Calculated properties

crystal, symmetry, case, theory, remark, result
amorphous In-Ga-Zn oxide (In:Ga:Zn = 4:2:3), -, "In atom (bonded to 6 O; 3.63 Å from the defect) at an O vacancy (charge +2; the missing O was bonded to 2 In, 1 Ga and 1 Zn; nearest metals Ga at 2.0 Å, In at 2.1 Å, In at 2.5 Å, Zn at 2.6 Å and Zn at 3.2 Å)", r²SCAN, "not checked against measurements; a learned potential made the glass; without the cell's charged background, about 0.2 eV higher per unit of positive charge; with the core hole its sign may differ", initial-state In 1s binding-energy shift (relative to its element's mean in the defect-free film) -0.53 eV; initial-state In 1s binding-energy shift (relative to the same atom without the defect) -0.05 eV
Mo4P3, "Pnma, #62", -, optB88-vdW//rev-vdW-DF2, not checked against measurements, harmonic enthalpy of formation at 298 K (from solid Mo and black phosphorus) -0.522 eV/atom
regular network Zn-O bond near the interface of a-InGaZn4O7 with an a-Al2O3 overlayer, -, "0.2 Å into the amorphous Al2O3 from interface 1, total charge 0, reaction: Zn-O + H2 → Zn-H + H-O", RPBE, one path at one site in one model; not checked against measurements, forward barrier 1.48 eV; reverse barrier 0.25 eV; reaction energy (final less initial state) 1.24 eV
electron-attachment-induced fragmentation of vapor-phase NiF(OH) into Ni(OH)⁻ and neutral F, -, -, ωB97M-V//ωB97X-D3(BJ), not checked against measurements; a ground state's spin is unsure, thermochemical threshold energy at 0 K 4.11 eV
splitting of CHCCHC* into co-products CCHC* and CH* on the (111) face of iridium, -, -, r²SCAN+rVV10//rev-vdW-DF2, not checked against measurements, reaction energy (each species adsorbed separately) -0.08 eV
iPr-amd adsorbed on Ni/Si-terminated NiSi(010) (axes b < a < c), -, "iPr-amd: N,N'-diisopropylacetamidinate", rev-vdW-DF2, -, shortest bond from adsorbate N to surface Si 1.86 Å; longest C-C bond length within the adsorbate 1.53 Å; longest C-N bond length within the adsorbate 1.51 Å
α-quartz SiO2, "P3_221, #154", "Sb_Si defect, charge 0, spin 1/2, about C1 symmetry, nucleus: Sb with 4 O at 1.90 to 1.99 Å, part of the defect and with the most spin", r²SCAN on HSE06 geometries, -, quadrupole coupling eQVzz/h of ¹²¹Sb -199 MHz; net spin on the atom (in its Voronoi cell) 0.375 electrons
wurtzite GaN containing 33.3 at.% gadolinium relative to total cations, -, "(0001) film at -2% biaxial strain, one quasi-random Ga32Gd16N48 cell, single domain", r²SCAN, not checked against measurements, "piezoelectric constant e33 0.94 C/m²; piezoelectric constant e31 -0.72 C/m²; piezoelectric constant e15 -0.55 C/m²; piezoelectric constant e31,f of a clamped film -1.17 C/m²"
the fcc Cu(111) / about 15 Å of melt-quenched TiN / fcc Cu(111) junction, -, "mean of 3 small samples, listed from the bottom up, close-packed rows parallel, the two leads twinned", r²SCAN + Landauer transport, this method missed its lab check on sharp joins of pure metals; a learned potential made the glass; the film is partly ordered, specific resistance 5.34 fΩ m²
elementary step Sc(cyclo[C(CH2)CHCHCHCH])* → Sc* + cyclo[C(CH2)CHCHCHCH]* over Al3Sc(111) with mixed Al/Sc termination, -, -, RPBE//rev-vdW-DF2, a much lower path may exist; DFT didn't follow the whole path, activation barrier from the adsorbed reactant 2.21 eV
gas-phase reaction Ru(vtms)(CO)4 → Ru(vtms)(CO)3 + CO, -, vtms: vinyltrimethylsilane, a collision-limit estimate on ωB97M-V//PBE0-D3(BJ), not checked against measurements, log10 of an upper bound on the high-pressure rate constant in s⁻¹ (200 °C) 4.8; log10 of an upper bound on the high-pressure rate constant in s⁻¹ (300 °C) 7.1; log10 of an upper bound on the high-pressure rate constant in s⁻¹ (400 °C) 8.6
Si2N2O (amorphous), -, "reaction Si-N + NH3 → Si-NH2 + H-N of one molecule with one Si-N bond, at one 1.69 Å bond picked as typical, with the attacked Si bonded to 1 O and 3 N, and the leaving N to 3 Si at angles of 90° and 156° to the bond, in the product", r²SCAN+rVV10, a learned potential made the glass; other bonds change too; the attacked bond doesn't fully break, distance from the attacked Si to the leaving N 1.86 Å; distance from the attacked Si to the molecule's N 1.88 Å; distance from the molecule's N to the transferred H 3.45 Å; distance from the leaving N to the transferred H 1.02 Å